Calculated properties

Task: estimate the DFT (PBEsol) result for NbVO₅ (Pmn2₁, orthorhombic).
Answer: bulk modulus 127 GPa

Q: What does PET-MAD-S 1.6 (machine-learned potential) give for Ag₂Ga₂TeSe₃ (Fmm2, orthorhombic)?
A: The bulk modulus is 50 GPa.

Task: estimate the SevenNet-l3i5 (machine-learned potential) result for CrNiN2 (I-42d).
Answer: bulk modulus 134 GPa

Task: estimate the DFT (PBEsol) result for Ta₅Fe (C2/m, monoclinic).
Answer: bulk modulus 218 GPa

Task: estimate the HSE06 hybrid DFT result for LaPdGa (P6̄m2, hexagonal).
Answer: bulk modulus 76 GPa

Task: estimate the PET-MAD-S 1.6 (machine-learned potential) result for Pd6CuAl2 (Fmmm).
Answer: bulk modulus 146 GPa

Task: estimate the DFT (PBEsol) result for Ti₂NbAl₃ (P3̄m1, trigonal).
Answer: bulk modulus 124 GPa

Q: What does MACE-MPA-0 (machine-learned potential) give for BaSr2CaSb2O (I4mm)?
A: The bulk modulus is 35 GPa.

Task: estimate the DFT (PBEsol) result for Li₂SrPH (Cmcm, orthorhombic).
Answer: bulk modulus 43 GPa

Q: What does PET-OMat-S (machine-learned potential) give for BaCu₂In (R3̄m, rhombohedral)?
A: The bulk modulus is 44 GPa.

Task: estimate the DFT (PBEsol) result for SrMg₅ (P6/mmm, hexagonal).
Answer: bulk modulus 31 GPa

Q: What does DFT (PBEsol) give for ZrTiPt₂Si₂ (R3m, rhombohedral)?
A: The bulk modulus is 172 GPa.

Task: estimate the DFT (PBEsol) result for Zr₄TiIn₅ (P4/mmm, tetragonal).
Answer: bulk modulus 105 GPa

Task: estimate the Stillinger-Weber (force field) result for CdHgZn₆Te₃Se₅ (Cm, monoclinic).
Answer: bulk modulus 67 GPa

Task: estimate the PET-OMat-S (machine-learned potential) result for YHf₅N₆ (C2/m, monoclinic).
Answer: bulk modulus 235 GPa

Q: What does PET-OMat-S (machine-learned potential) give for TiTa₅NiPt (Pmm2, orthorhombic)?
A: The bulk modulus is 191 GPa.

Q: What does r2SCAN meta-GGA give for InGa₂BP₄ (Pm, monoclinic)?
A: The bulk modulus is 92 GPa.

Task: estimate the PET-OMat-S (machine-learned potential) result for HfAuAl (P63/mmc).
Answer: bulk modulus 122 GPa

Task: estimate the DFT (PBEsol) result for MnFe₅Ni₄ (P4mm, tetragonal).
Answer: bulk modulus 205 GPa

Q: What does DFT (PBEsol) give for Hf₂TiNbN₄ (I4̄m2, tetragonal)?
A: The bulk modulus is 295 GPa.

Task: estimate the PET-OMAD-S (machine-learned potential) result for Hf6InGaN (P3m1).
Answer: bulk modulus 120 GPa

Task: estimate the Stillinger-Weber (force field) result for Cd8SeTe7 (Pmm2).
Answer: bulk modulus 44 GPa

Q: What does MACE-MPA-0 (machine-learned potential) give for Pd₃Zn₂O₈ (C2/m, monoclinic)?
A: The bulk modulus is 123 GPa.

Task: estimate the rVV10 result for NaAlP₂Se₆ (C2, monoclinic).
Answer: bulk modulus 26 GPa